DFT results

| Compound | Symmetry | System | Method | Calculated band gap [eV] |
|---|---|---|---|---|
| half-Heusler NiZrGe | F-43m, No. 216 | +1.5% (001) biaxial strain | PBEsol | 0.57 |
| SnGe2Pb2 | Cm, No. 8 | - | HISS | 0.00 |
| CuPt2 | P6_3/mmc, No. 194 | - | r2SCAN | 0.00 |
| NaNiO2 | P21/c | - | PBEsol+DMFT | 0.00 |